Q: What does mTASK give for orthorhombic AuPt3 (Cmmm)?
A: The density of states within about 0.4 eV of the Fermi energy is 1.049 states/eV per atom.

Task: estimate the vdW-DF3-opt1 result for monoclinic In2Ag2AuPd2 (C2/m).
Answer: density of states within about 0.4 eV of the Fermi energy 0.327 states/eV per atom

Task: estimate the HSE06 result for Ti3TaRu4 (P4/mmm).
Answer: density of states within about 0.2 eV of the Fermi energy 0.238 states/eV per atom

Task: estimate the r2SCAN result for a Mn-for-Ti substitution in cubic Fe4TiMg (F-43m) (1 of 4 replaced) (remark: doubtful).
Answer: density of states within about 0.4 eV of the Fermi energy 0.793 states/eV per atom, near-EF spin polarization -48.30 %, total magnetic moment per cell 36.8 Bohr magnetons and largest on-site spin moment 3.845 Bohr magnetons

Task: estimate the PBEsol result for the hexagonal InCuSc(10-10) surface (P-62m) (film 6.3 angstroms in thickness).
Answer: surface formation energy 1.63 J/m²

Task: estimate the HISS result for a (100) film of InGa3 (about 8 Å thick ({110} on the underlying tetragonal axes), with Pd for the outermost Ga).
Answer: density of states within about 0.2 eV of the Fermi energy 0.322 states/eV per atom

Task: estimate the PBEsol result for the cubic CoCrTi2(110) surface (Fm-3m) (film 6.3 angstroms in thickness).
Answer: WF 4.45 eV

Q: What does r2SCAN+D3(BJ)-ATM give for a neutral missing Zn atom (site 1 of 3) in rhombohedral ordered Cd0.25Zn0.75S (R3m) (32-atom supercell, elemental reference states) (remark: doubtful)?
A: The formation enthalpy is 4.50 eV.